Calculated properties

Crystal; Space group; System; Method; Remark; Result
ferroelectric orthorhombic hafnium dioxide; -; magnesium-silicon pair (Mg_Hf–Si_Hf), charge -3, spin 1/2, about C1 symmetry, nucleus: O with 1 Si at 1.67 Å, 1 Mg at 2.11 Å and 1 Hf at 2.14 Å, 1.67 Å from the atom with the most spin; DD-PBE0 on HSE06 geometries; "the electron may be partly the host's own; the sign means little, as η is near 1"; quadrupole coupling eQVzz/h of ¹⁷O 2.89 MHz
corundum (aluminium oxide); -; substitutional mercury on the aluminum site, charge 0, spin 1/2, about C1 symmetry, nucleus: O with 3 Al at 1.82 to 1.94 Å and 1 Hg at 2.08 Å, 3.0 Å from the atom with the most spin; DD-PBE0 on HSE06 geometries; the sign means little, as η is near 1; quadrupole coupling eQVzz/h of ¹⁷O -2.92 MHz
monoclinic ZrO2; P21/c; Ge on Zr's site next to Nb on Zr's site, charge -2, spin 1/2, about C1 symmetry, nucleus: O with 3 Zr at 2.12 to 2.31 Å, 1 Nb at 2.18 Å and 1 O at 2.42 Å, 2.18 Å from the atom with the most spin; r2SCAN on HSE06 geometries; -; "quadrupole coupling eQVzz/h of ¹⁷O -1.38 MHz; net spin on the atom (in its Voronoi cell) 0.033 electrons"